[r²SCAN] Mg2Si5N8 (Cc, #9): elastic tensor component C44 = 120 GPa, elastic tensor component C55 = 111 GPa, elastic tensor component C66 = 106 GPa, elastic tensor component C15 = -11.2 GPa, elastic tensor component C25 = 5.7 GPa, elastic tensor component C35 = -17.7 GPa
[r²SCAN] MoW2Nb (Immm, #71): elastic tensor component C11 = 481 GPa, elastic tensor component C12 = 167 GPa, elastic tensor component C13 = 164 GPa, elastic tensor component C22 = 435 GPa, elastic tensor component C23 = 219 GPa, elastic tensor component C33 = 423 GPa
[r²SCAN] DyFe4Si2 (Pnnm): elastic tensor component C11 = 180 GPa, elastic tensor component C12 = 89.7 GPa, elastic tensor component C13 = 121 GPa, elastic tensor component C22 = 241 GPa, elastic tensor component C23 = 63.6 GPa, elastic tensor component C33 = 270 GPa
[r²SCAN+rVV10] HgAgI2 (P-1, #2): elastic tensor component C44 = 7.6 GPa, elastic tensor component C55 = 8.1 GPa, elastic tensor component C66 = 10.4 GPa, elastic tensor component C14 = -0.5 GPa, elastic tensor component C15 = -0.5 GPa, elastic tensor component C16 = 3.0 GPa
[r²SCAN] benjaminite (Bi7Ag3S12): elastic tensor component C46 = 0.5 GPa
[r²SCAN] WMo2MnB4 (Amm2): elastic tensor component C44 = 215 GPa, elastic tensor component C55 = 205 GPa, elastic tensor component C66 = 239 GPa
[r²SCAN+rVV10] pentahydrite (MgSO4·5H2O): elastic tensor component C24 = -3.2 GPa, elastic tensor component C25 = 3.2 GPa, elastic tensor component C26 = -12.9 GPa, elastic tensor component C34 = 6.4 GPa, elastic tensor component C35 = 3.7 GPa, elastic tensor component C36 = -4.1 GPa
[r²SCAN+rVV10] C9H17NO6 (P21, #4): elastic tensor component C44 = 5.1 GPa, elastic tensor component C55 = 18.2 GPa, elastic tensor component C66 = 9.2 GPa, elastic tensor component C15 = 7.6 GPa, elastic tensor component C25 = -2.4 GPa, elastic tensor component C35 = 17.8 GPa